Computed values

- K16CoMo7O32 in Pm: r2SCAN+U (remark: the magnetic order is undecided) max. atomic moment 0.55 μB, saturation magnetization 0.01 T, energy by which FM order is favored over the best competing order 0.0 meV per magnetic atom
- trigonal Hf9Si8N16 in No. 157: r2SCAN meta-GGA calculated band gap 0.00 eV
- trigonal Sr4Mg2Sb2S3 in No. 164: r2SCAN+rVV10 modulus of elasticity in shear 32 GPa, Young's modulus 78 GPa
- triclinic SnGe5(101) slab in No. 2: r2SCAN+rVV10 surface energy σ 1.17 J/m2
- monoclinic BiZn3O3F5 in No. 10: r2SCAN+rVV10 mass per unit volume 6.38 g/cm^3, atomization energy per atom 3.73 eV atom⁻¹
- trigonal Ca5Bi2Mg2TeI6 in No. 156, H_i: the study of a defect (r2SCAN+rVV10, against HSE06's band edges) defect formation energy at mid-gap under the most favorable growth conditions 1.45 eV
- La3In2Ga3O12 in Ia-3d: r2SCAN, with faces that a learned potential relaxed and DFT didn't formation energy of a 5 nm nanoparticle from MLIP-relaxed slabs (no DFT relaxation) -2.536 eV atom⁻¹
- monoclinic ScHf6TaGe16(130) slab in No. 5: r2SCAN meta-GGA (remark: on the HfTaGe6 side of (130), next to Ta) DFT-r2SCAN reaction barrier for H2 dissociation from the adsorbed molecular precursor 0.37 eV, r2SCAN transition-state energy for H2 dissociation -0.19 eV